DFT results

CdSe [Fm-3m] (+2.4% biaxial strain in the (110) plane, other dimensions held) was studied in vdW-DF-cx, where its electronic density of states near the Fermi level (within about 0.2 eV) equals 0.306 states/eV per atom, its Fermi velocity averaged over the Fermi surface equals 3.666 10⁵ m/s, its E(ε) − E(0) equals 12.05 meV per atom and its mean biaxial stress (tension positive) equals 3.315 GPa.

Within LAK, ZrTaSe2Te2 [P3m1, No. 156] (using the ZrPtSe2Te2 cell parameters) is found to have an electronic density of states near the Fermi level (within about 0.2 eV) of 0.523 states/eV per atom.

Within HISS, LaPtIn3 [I4mm] (+1% biaxial strain in the (001) plane) is found to have an electronic density of states near the Fermi level (within about 0.2 eV) of 0.367 states/eV per atom, an E(ε) − E(0) of 1.096 meV per atom and a mean biaxial stress (tension positive) of 0.700 GPa.

Pd5InGe [P4/mmm] was studied in SCAN, where its electronic density of states near the Fermi level (within about 0.2 eV) equals 0.294 states/eV per atom.

Within rMS-RPBEl, SrZn2Y [Fm-3m, No. 225] is found to have an electronic density of states near the Fermi level (within about 0.2 eV) of 0.704 states/eV per atom and a Fermi velocity averaged over the Fermi surface of 4.587 10⁵ m/s.

Within r2SCAN+SOC, RbTaF3 [Pm-3m, No. 221] (under biaxial strain of -0.75% in the (001) plane) is found to have an electronic density of states near the Fermi level (within about 0.2 eV) of 0.999 states/eV per atom, an E(ε) − E(0) of 0.723 meV per atom and a mean biaxial stress (tension positive) of -1.089 GPa.

Cs3AgTe [P63/m, No. 176] (-1.5% [0001] uniaxial strain, lateral dimensions fixed) was studied in r2SCAN-L (remark: doubtful), where its electronic density of states near the Fermi level (within about 0.2 eV) equals 0.381 states/eV per atom.

Within OFR2, hcp Au [P63/mmc, No. 194] (ε_[11-20] = -0.5%, uniaxial) is found to have an electronic density of states near the Fermi level (within about 0.2 eV) of 0.292 states/eV per atom and a Fermi velocity averaged over the Fermi surface of 13.24 10⁵ m/s.

Mg2Sc2Ni [I4/mmm, No. 139] (under biaxial strain of -1% in the (001) plane) was studied in LDA, where its electronic density of states near the Fermi level (within about 0.2 eV) equals 0.595 states/eV per atom, its E(ε) − E(0) equals 1.317 meV per atom and its mean biaxial stress (tension positive) equals -0.908 GPa.

Within HISS, HfNi2Si2 [I4/mmm, No. 139] (using the TiNi2Si2 cell parameters) is found to have an electronic density of states near the Fermi level (within about 0.2 eV) of 0.351 states/eV per atom.

Within PBEsol, Hf2Ge [I4/mcm, No. 140] (+4.5% [100] uniaxial strain, lateral dimensions fixed) (remark: doubtful) is found to have an electronic density of states near the Fermi level (within about 0.2 eV) of 0.372 states/eV per atom.

AgSbSn2 [P4/mmm, No. 123] was studied in HSE06, where its electronic density of states near the Fermi level (within about 0.2 eV) equals 0.562 states/eV per atom and its Fermi velocity averaged over the Fermi surface equals 8.190 10⁵ m/s.